Calculated properties

r2SCAN meta-GGA run on ZrRhAs (F-43m, No. 216) finished: high-frequency dielectric constant = 15.4, ε0 − ε∞ = 5.98, n = 3.92, double refraction = 0.000, reflectance in the transparent region below the gap = 0.353, optical polarizability = 11.1 Å³ per formula unit
HSE06 hybrid DFT run on SrVTeO6 (P-31c, No. 163) finished: high-frequency dielectric constant = 3.66, n = 1.91, double refraction = 0.292, reflectance in the transparent region below the gap = 0.098, optical polarizability = 13.9 Å³ per formula unit
HSE06 hybrid DFT run on MgMn2O8 (P-3m1, No. 164) finished: high-frequency dielectric constant = 3.24, n = 1.80, double refraction = 0.072, reflectance in the transparent region below the gap = 0.082, optical polarizability = 14.6 Å³ per formula unit
HSE06 hybrid DFT run on Ba2Zn2P2O (C2/m, No. 12) finished: high-frequency dielectric constant = 7.27, n = 2.70, double refraction = 0.250, reflectance in the transparent region below the gap = 0.211, optical polarizability = 24.3 Å³ per formula unit